Simulation summary

When the transformation of HCl plus Si(OH)(OSiH3)3 into H2O plus SiCl(OSiH3)3 under aqueous conditions (undissociated molecules at 1 mol/L in pure water, no explicit solvent) is calculated with LC-ωPBE-D3(BJ)/SMD//B3LYP-D4 (remark: checked against only a few measurements), the Gibbs free energy of reaction at 25 °C is 7.4 kJ mol⁻¹.
We ran DLPNO-CCSD(T)/CBS//B3LYP-D4 plus ωB97M-V/SMD solvation on the transformation of H2O2 plus GeHF(GeH3)2 into H2O plus GeHF(GeH3)(OGeH3) under aqueous conditions (undissociated molecules at 1 mol/L in pure water, no explicit solvent) (remark: checked against only a few measurements) and found that its Gibbs free energy of reaction at 25 °C is -373.9 kJ mol⁻¹.
When the transformation of SiH2F(SiH3) plus H2O into SiH2F(OH) plus SiH4 under aqueous conditions (undissociated molecules at 1 mol/L in pure water, no explicit solvent) is calculated with DLPNO-CCSD(T)/CBS//B3LYP-D4 plus ωB97M-V/SMD solvation (remark: checked against only a few measurements), the Gibbs free energy of reaction at 25 °C is -116.6 kJ mol⁻¹.
When the transformation of HF plus GeH(GeH3)2(SiH3) into GeHF(GeH3)2 plus SiH4 under aqueous conditions (undissociated molecules at 1 mol/L in pure water, no explicit solvent) is calculated with PBE0-D3(BJ)/SMD//B3LYP-D4 (remark: checked against only a few measurements; the continuum hydrates HF too weakly), the Gibbs free energy of reaction at 25 °C is -14.2 kJ mol⁻¹.
We ran ωB97M-V/SMD//B3LYP-D4 on the aqueous reaction HBr + In(OH)2(NH2)(H2O) → NH3 + InBr(OH)2(H2O) (undissociated molecules at 1 mol/L in pure water, no explicit solvent) (remark: checked against only a few measurements) and found that its Gibbs free energy of reaction at 25 °C is -68.9 kJ mol⁻¹ and its electronic energy difference ΔE_el (products minus reactants) is -75.4 kJ mol⁻¹.
When the aqueous reaction HF + Ge(OH)3(OGeH3) → GeH3(OH) + GeF(OH)3 (undissociated molecules at 1 mol/L in pure water, no explicit solvent) is calculated with ωB97M-V/C-PCM//B3LYP-D4 (remark: checked against only a few measurements), the Gibbs free energy of reaction at 25 °C is -18.5 kJ mol⁻¹.
When the transformation of H2O plus Si(OH)2(NHSiH3)(CH2SiH3) into SiH3(NH2) plus Si(OH)3(CH2SiH3) under aqueous conditions (undissociated molecules at 1 mol/L in pure water, no explicit solvent) is calculated with DLPNO-CCSD(T)/CBS//B3LYP-D4 plus ωB97M-V/SMD solvation (remark: checked against only a few measurements), the Gibbs free energy of reaction at 25 °C is -36.2 kJ mol⁻¹.
When the aqueous reaction H3PO4 + [B(OH)3(OSiH3)]⁻ → [P(O)(OH)2(OB(OH)3)]⁻ + SiH3(OH) (undissociated molecules at 1 mol/L in pure water, no explicit solvent) is calculated with LC-ωPBE-D3(BJ)/SMD//B3LYP-D4 (remark: checked against only a few measurements), the Gibbs free energy of reaction at 25 °C is -43.8 kJ mol⁻¹.
When the transformation of H2O2 plus Ge(OH)(GeH3)2(SiH3) into H2O plus Ge(OH)(GeH3)2(OSiH3) under aqueous conditions (undissociated molecules at 1 mol/L in pure water, no explicit solvent) is calculated with ωB97M-V/SMD//B3LYP-D4 (remark: checked against only a few measurements), the Gibbs free energy of reaction at 25 °C is -444.4 kJ mol⁻¹ and the electronic energy difference ΔE_el (products minus reactants) is -459.5 kJ mol⁻¹.
When the transformation of H2O plus GeH2(SiH3)2 into H2 plus GeH(OH)(SiH3)2 under aqueous conditions (undissociated molecules at 1 mol/L in pure water, no explicit solvent) is calculated with ωB97M-V/SMD//B3LYP-D4 (remark: checked against only a few measurements), the Gibbs free energy of reaction at 25 °C is 11.5 kJ mol⁻¹ and the electronic energy difference ΔE_el (products minus reactants) is 24.3 kJ mol⁻¹.
When the aqueous reaction HF + Si(OH)3(NHSiF3) → SiF4 + Si(OH)3(NH2) (undissociated molecules at 1 mol/L in pure water, no explicit solvent) is calculated with ωB97M-V/C-PCM//B3LYP-D4 (remark: checked against only a few measurements), the Gibbs free energy of reaction at 25 °C is -44.3 kJ mol⁻¹.
When the aqueous reaction HF + SiF(OH)2(SiH3) → SiF2(OH)2 + SiH4 (undissociated molecules at 1 mol/L in pure water, no explicit solvent) is calculated with DLPNO-CCSD(T)/CBS//B3LYP-D4 plus ωB97M-V/SMD solvation (remark: checked against only a few measurements; the continuum hydrates HF too weakly), the Gibbs free energy of reaction at 25 °C is -155.2 kJ mol⁻¹.
When the transformation of HCl plus Si(OH)3(SiH3) into SiCl(OH)3 plus SiH4 under aqueous conditions (undissociated molecules at 1 mol/L in pure water, no explicit solvent) is calculated with ωB97M-V/SMD//B3LYP-D4 (remark: checked against only a few measurements), the Gibbs free energy of reaction at 25 °C is -119.9 kJ mol⁻¹ and the electronic energy difference ΔE_el (products minus reactants) is -117.6 kJ mol⁻¹.
We ran LC-ωPBE-D3(BJ)/SMD//B3LYP-D4 on the reaction H2O + [Ga(OH)3(NH2)]⁻ → NH3 + [Ga(OH)4]⁻ in aqueous solution (undissociated molecules at 1 mol/L in pure water, no explicit solvent) (remark: checked against only a few measurements) and found that its Gibbs free energy of reaction at 25 °C is -49.7 kJ mol⁻¹.
We ran ωB97M-V/SMD//B3LYP-D4 on the aqueous reaction H2O + Si(OH)3(OSi(OH)2(NHSiH3)) → SiH3(NH2) + Si(OH)3(OSi(OH)3) (undissociated molecules at 1 mol/L in pure water, no explicit solvent) (remark: checked against only a few measurements) and found that its Gibbs free energy of reaction at 25 °C is -32.7 kJ mol⁻¹ and its electronic energy difference ΔE_el (products minus reactants) is -17.8 kJ mol⁻¹.
When the aqueous reaction HF + C6H15FSi4 (SMILES F[Si]12C[SiH]3C[SiH](C[SiH](C3)C1)C2) → C6H16F2Si4 (SMILES C[SiH]1C[SiH]2C[SiH](C1)C[Si](F)(F)C2) (undissociated molecules at 1 mol/L in pure water, no explicit solvent) is calculated with ωB97M-V/SMD//B3LYP-D4 (remark: checked against only a few measurements; the continuum hydrates HF too weakly), the Gibbs free energy of reaction at 25 °C is -96.4 kJ mol⁻¹ and the electronic energy difference ΔE_el (products minus reactants) is -130.9 kJ mol⁻¹.